First-principles data

Crystal, Symmetry, Theory, Result
Ba2O9Sr3, "C2, no. 5", hybrid DFT (HSE06), calculated least direct gap 4.47 eV; calculated band gap with spin-orbit coupling 4.44 eV
Ca3CuGa2P3S, "R3m, no. 160", r2SCANh, calculated least direct gap 1.37 eV; density 3.61 g/cm³; energy above competing phases 14 meV/atom
Sc2TiO5, C2/c, hybrid DFT (HSE06), calculated least direct gap 4.81 eV
Ag3EuIr3MgO32S8, "C2/m, no. 12", HSEsol, calculated least direct gap 2.16 eV; density 5.12 g/cm³; energy above competing phases 14 meV/atom